DFT-HSE06 gives Ni5AgIn9 (space group P31m) (+1% biaxial strain in the (0001) plane) (remark: doubtful) an E(ε) − E(0) of 2.349 meV atom⁻¹.